{"formula": "InRu5Hf4", "sg": "P4/mmm, tetragonal", "xc": "DFT (PBEsol)", "K0 [GPa]": 207}
{"formula": "Hf2PbSrO6", "sg": "P4/mmm, tetragonal", "xc": "SevenNet-0 (machine-learned potential)", "K0 [GPa]": 167}
{"formula": "ZrSn3O", "sg": "Pm-3m, cubic", "xc": "DFT (PBEsol)", "K0 [GPa]": 95}
{"formula": "Mo2ZnMgO8", "sg": "P2, monoclinic", "xc": "CHGNet 0.3.0 (machine-learned potential)", "K0 [GPa]": 107}